DFT results

With optB88-vdW, we obtain for Ta5Ti3Si8 in Cm a calculated band gap Eg of 0.00 eV.

With r2SCAN+SOC, we obtain for the Y6GaSn2 (10-10) surface in P-62m (film thickness 14.2 Å) a calculated band gap Eg of 0.00 eV.

Calculations on the TiTa2Mo (010) surface in Immm (film thickness 4.6 Å) with HISS+SOC yield a calculated band gap Eg of 0.00 eV.

In the lab, bulk BaBi2O6 (P-31m) shows an optical gap of 1.93 eV (diffuse reflectance). With HSEsol, we obtain for the BaBi2O6 (010) surface in Fddd (film thickness 4.0 Å) a calculated band gap Eg of 2.99 eV.

With vdW-DF-C09, we obtain for a sheet of Hf4PtS10 in C2/m (2 layers) a calculated band gap Eg of 1.14 eV.

As measured, PtBiSe (pyrite type) has a band gap of 0 eV (a metal, no gap). With HSE06 hybrid DFT, we obtain for PtBiSe in P213 a calculated band gap Eg of 0.00 eV.

With SCAN+rVV10, we obtain for the Ca2Bi3 (110) surface in C2/m (film thickness 12.0 Å) a calculated band gap Eg of 0.00 eV.

Calculations on the Ta2Nb7 (010) surface in C2/m (film thickness 9.3 Å) with HSE06 hybrid DFT yield a calculated band gap Eg of 0.00 eV.